First-principles data

monoclinic MgWN2 [P21/m] was studied in HSE06 hybrid DFT, where its mass density equals 9.91 g/cm^3 and its E_compound − E_competing phases equals 268 meV/atom.

monoclinic MnCoPt2 [P2/m] was studied in r2SCAN meta-GGA, where its maximum local magnetic moment equals 3.94 μ_B, its magnetization equals 0.00 T, its abs(P(EF)) equals 0.00 % and its FM stabilisation energy against the most favourable competing order equals -79 meV per magnetic atom.